Simulation summary

formula & system & theory & remark & reaction energy (each species adsorbed separately) [eV] \\
\hline
surface reaction N$_2$H$_4$* + Cl* ⟶ NH$_2$NH* + HCl* on the Mo(321) slab & - & optB88-vdW//rev-vdW-DF2 & not checked against measurements & 1.67 \\
surface reaction AlH$_2$(Me-amd)(ads) → AlH$_2$(ads) + Me-amd(ads) on Al/Rh-terminated RhAl(110) & Me-amd: N,N'-dimethylacetamidinate & optB88-vdW//rev-vdW-DF2 & this method puts whole depositions too far uphill & 0.94 \\
reaction Al(Cp)* → Al* + (Cp)* on Al-terminated RuAl(100) & - & optB88-vdW//rev-vdW-DF2 & this method puts whole depositions too far uphill & -0.34 \\
surface reaction MoBr$_4$* + SiH$_3$* ⟶ MoBr$_3$* + SiH$_3$Br* on the Si-terminated Mo$_3$Si(110) slab & - & rev-vdW-DF2 & this method puts whole depositions too far uphill & -0.51 \\